First-principles data

Cu2HgSnTe4 (I-42m), Pd substituting for Sn, 1 in 4
functional: HSE
remark: doubtful: a missing or small moment may come from starting with too little spin, or none
substitution energy: 1.39 eV

Ag<sub>2</sub>Bi<sub>2</sub>O<sub>2</sub>SSe (No. 99), point defect Cl<sub>S</sub>, 1 in 4
functional: r2SCAN+D3(BJ)-ATM
substitution energy: 0.11 eV

2H-WTe2 (P63/mmc), Cl substituting for Te, 1 in 16
functional: rSCAN
remark: doubtful: it includes the strain energy of another functional's geometry
substitution energy: -0.04 eV

Cu2CdSnS3Se (Cm), Bi substituting for Sn, 1 in 4
functional: GGA-PBEsol
remark: doubtful
substitution energy: 1.13 eV

Zr<sub>5</sub>Co<sub>2</sub>Ga (No. 140), point defect Cd<sub>Ga</sub>, 1 in 4
functional: DFT-LDA
remark: doubtful: it includes the strain energy of another functional's geometry
substitution energy: 1.32 eV

Pt2PdAl (P4/mbm), Zn substituting for Al, 1 in 8
functional: SevenNet-0 (machine-learned potential)
remark: doubtful: it relaxed to a cell whose proportions differ from the given one's by over 8%
substitution energy: 1.41 eV

MAX-phase Ti<sub>2</sub>GaC, point defect Cu<sub>Ti</sub>, 1 in 16
functional: r²SCAN
substitution energy: 3.70 eV

palladium sulfate (No. 15), point defect As<sub>O</sub> (site 2 of 2), 1 in 32
functional: WC
remark: doubtful: it includes the strain energy of another functional's geometry
substitution energy: 2.71 eV

CsCl-type IrAl, point defect Au<sub>Ir</sub>, 1 in 16
functional: r²SCAN
substitution energy: 2.46 eV

PdAuSn<sub>4</sub> (No. 123), point defect Ga<sub>Sn</sub>, 1 in 16
functional: r²SCAN
substitution energy: -0.15 eV

stannite copper zinc germanium sulfide, point defect W<sub>Cu</sub>, 1 in 8
functional: r2SCAN+D3(BJ)-ATM
remark: doubtful: a missing or small moment may come from starting with too little spin, or none
substitution energy: 3.54 eV

CdInSbTe (No. 160), point defect Si<sub>Sb</sub>, 1 in 7
functional: HSE
remark: doubtful: it includes the strain energy of another functional's geometry
substitution energy: 1.82 eV

vanadium aluminum carbide MAX phase, point defect Mo<sub>Al</sub>, 1 in 8
functional: MACE-MPA-0 (machine-learned potential)
substitution energy: 1.07 eV

RhBiSe (No. 198), point defect Pt<sub>Rh</sub>, 1 in 8
functional: DFT-LDA
remark: doubtful: it includes the strain energy of another functional's geometry
substitution energy: 0.23 eV

TiMo<sub>2</sub>Al (No. 216), point defect Ni<sub>Al</sub>, 1 in 16
functional: PET-OMat-S (machine-learned potential)
substitution energy: 0.22 eV

ordered Sc<sub>0.5</sub>Al<sub>0.5</sub>N (No. 160), point defect S<sub>N</sub> (next to 4 Sc), 1 in 16
functional: DFT-LDA
remark: doubtful: it includes the strain energy of another functional's geometry
substitution energy: 2.36 eV

wurtzite copper hydride, point defect Pt<sub>Cu</sub>, 1 in 18
functional: PET-OMAD-S (machine-learned potential)
substitution energy: -0.23 eV

ScIn<sub>2</sub>N<sub>3</sub> (No. 164), point defect Mg<sub>Sc</sub>, 1 in 4
functional: r2SCAN+D3(BJ)
substitution energy: 3.59 eV

NaBeAs (P63/mmc), Sr substituting for Na, 1 in 8
functional: rev-vdW-DF2
remark: doubtful: it includes the strain energy of another functional's geometry
substitution energy: -0.52 eV

NbRhAs<sub>2</sub> (No. 62), point defect Ni<sub>Rh</sub>, 1 in 8
functional: MACE-MPA-0 (machine-learned potential)
substitution energy: 0.36 eV

D88 pentatitanium trisilicide, point defect Sn<sub>Si</sub>, 1 in 12
functional: GGA-PBEsol
substitution energy: 1.45 eV

KTlTe2 (I4/mcm), As substituting for Te, 1 in 16
functional: GGA-PBEsol
substitution energy: 1.52 eV

Ta<sub>3</sub>B<sub>2</sub> (No. 127), point defect Sc<sub>Ta</sub> (12-fold site), 1 in 18
functional: PET-OMat-S (machine-learned potential)
substitution energy: 1.10 eV

FeCo6Al5 (C2/m), Cd substituting for Al (site 3 of 3), 1 in 15
functional: GGA-PBEsol
substitution energy: 2.43 eV

MgSn<sub>4</sub>Se<sub>5</sub> (No. 12), point defect Ge<sub>Sn</sub> (site 2 of 2), 1 in 12
functional: optB88-vdW
remark: doubtful: it includes the strain energy of another functional's geometry
substitution energy: 0.44 eV

AgCu2SbTe4 (I-42m), As substituting for Te, 1 in 20
functional: PET-OMAD-S (machine-learned potential)
substitution energy: 0.46 eV

B2 cobalt aluminide, point defect Rh<sub>Co</sub>, 1 in 16
functional: HSE
remark: doubtful: it includes the strain energy of another functional's geometry
substitution energy: -1.59 eV

cubic Laves phase TiCr<sub>2</sub>, point defect Ga<sub>Ti</sub>, 1 in 8
functional: PET-OMat-S (machine-learned potential)
substitution energy: 0.48 eV

Sr<sub>2</sub>OI<sub>2</sub> (No. 72), point defect S<sub>I</sub>, 1 in 12
functional: GGA-PBEsol
substitution energy: 2.07 eV

Ti<sub>2</sub>WNi (No. 225), point defect Mo<sub>Ti</sub>, 1 in 16
functional: SOGGA
remark: doubtful: it includes the strain energy of another functional's geometry
substitution energy: 0.41 eV

inverse Heusler Fe<sub>2</sub>CoGe, point defect Ni<sub>Co</sub>, 1 in 8
functional: r²SCAN
substitution energy: -0.22 eV

YNi<sub>3</sub>Ga<sub>2</sub> (No. 191), point defect Ca<sub>Y</sub> (6-fold site), 1 in 6
functional: HSE
substitution energy: 0.61 eV